Simulation summary

* (-111) surface of monoclinic HfO2, hydroxylated with 2.3 terminal and 2.3 bridging OH groups per nm², after exchange of OH for Cl at 3.1 per nm², recoil ejection of Hf from the surface, kick along the outward normal to the Hf atom, which has 5 Hf-O and 2 Hf-Cl bonds to the surface and lies 1.83 Å below the highest atom, 1.31 nm² cell at 0 K, one trajectory after a recoil of 20.13 eV, the departing fragment being the kicked atoms with any ligands that hung on them, less any that have broken away: r2SCAN molecular dynamics rise of the leaving fragment at t = 167.8 fs 3.50 Å, rise of the leaving fragment at t = 215.8 fs 4.01 Å, rise of the leaving fragment at t = 253.3 fs 4.52 Å, rise of the leaving fragment at t = 292.3 fs 5.00 Å
* Cu(100), with half a layer of Cl in fourfold hollows (c(2×2)), recoil ejection of Cu from the surface, kick along the outward normal to the Cu atom, which has 8 Cu-Cu and 2 Cu-Cl bonds to the surface and lies 1.66 Å below the highest atom, 1.01 nm² cell at 0 K, one trajectory after a recoil of 6.634 eV, the departing fragment being the kicked atoms with any ligands that hung on them, less any that have broken away: r2SCAN molecular dynamics rise of the leaving fragment at t = 13.2 fs 0.58 Å, rise of the leaving fragment at t = 24.2 fs 1.03 Å, rise of the leaving fragment at t = 38.9 fs 1.56 Å, rise of the leaving fragment at t = 51.82 fs 2.01 Å, rise of the leaving fragment at t = 68.02 fs 2.55 Å, rise of the leaving fragment at t = 85.64 fs 3.08 Å
* α-quartz SiO2(0001) with 9.7 F per nm², recoil ejection of SiF2 from the surface, kick along the outward normal to the group SiF2 as a whole, which has 2 Si-O bonds to the surface and whose Si lies 1.29 Å below the highest atom, 1.44 nm² cell at 0 K, one trajectory after a recoil of 17.83 eV, the departing fragment being the kicked atoms with any ligands that hung on them, less any that have broken away: r2SCAN molecular dynamics (remark: may be off, as the trajectory didn't conserve energy well) rise of the leaving fragment at t = 235.35 fs 3.50 Å, rise of the leaving fragment at t = 295.35 fs 4.00 Å, rise of the leaving fragment at t = 361.56 fs 4.52 Å